Simulation summary

BaO(100) [Fm-3m]/BaWO4(001) [I41/a] junction by r2SCAN+rVV10 => ideal work of separation 0.697 J/m^2, shortest distance across the interface 2.71 Å, potential step due to the interface dipole -1.41 eV
Fd-3m YRh2(110) on Cmcm VB(010) by r2SCAN+rVV10 => ideal work of separation 4.67 J/m^2, shortest distance across the interface 2.23 Å, ΔΦ (YRh2 relative to VB) 0.205 eV
V3Sn(111) [Pm-3n]/CaO2H2(0001) [P-3m1] junction by r2SCAN+rVV10 => shortest distance across the interface 1.79 Å, potential step due to the interface dipole 2.74 eV
HfZr4Ta2Nb3Al30 (space group I4mm) by DFT (PBEsol) => cell volume per atom 16.4 Å³ per atom
P63mc GaN(10-10) on P6322 CaTa4O11(10-12) by r2SCAN+rVV10 => shortest distance across the interface 1.93 Å
In0.3125Ga0.6875As0.125Sb0.875/In0.0625Al0.9375As0.5625Sb0.4375 on GaSb(001) by HSE06 + SOC => conduction band discontinuity ΔE_c (positive if higher in In0.0625Al0.9375As0.5625Sb0.4375) 0.394 eV, valence band discontinuity ΔE_v (positive if higher in In0.3125Ga0.6875As0.125Sb0.875) 0.557 eV, theoretical bandgap of In0.3125Ga0.6875As0.125Sb0.875 0.333 eV, theoretical bandgap of In0.0625Al0.9375As0.5625Sb0.4375 1.28 eV
InAs0.875Sb0.125/In0.1875Al0.8125As0.4375Sb0.5625 heterostructure on GaSb(001) by HSE06 + SOC => valence band discontinuity ΔE_v (positive if higher in InAs0.875Sb0.125) 0.0642 eV, theoretical bandgap of InAs0.875Sb0.125 0.135 eV
MgF2(100) [P42/mnm] grown on Si2CN4(100) [Aea2] by r2SCAN+rVV10 with HSE06 band edges => valence band discontinuity ΔE_v (positive if higher in MgF2) -3.58 eV, conduction band discontinuity ΔE_c (positive if higher in MgF2) 0.287 eV
NaF(100) [Fm-3m] grown on Ca4As2O(001) [I4/mmm] by r2SCAN+rVV10 with HSE06 band edges => valence band discontinuity ΔE_v (positive if higher in NaF) -5.82 eV, conduction band discontinuity ΔE_c (positive if higher in NaF) 1.15 eV
F6 Lu1 Na3 (space group R3, #146) by r2SCAN meta-GGA => volumetric mass density 4.21 g/cm³, energy relative to competing phases 36 meV atom⁻¹, cohesive energy of the solid 4.80 eV atom⁻¹
TiO2(110) [P42/mnm]/ZnTe(110) [F-43m] junction by r2SCAN+rVV10 => ideal work of separation 0.199 J/m^2, shortest distance across the interface 2.15 Å, potential step due to the interface dipole -0.300 eV
BiOBr/HfSeS bilayer by r2SCAN+rVV10 with HSE06 band edges (remark: this method failed a lab check: barrier for holes) => valence band discontinuity ΔE_v (positive if higher in HfSeS) 1.77 eV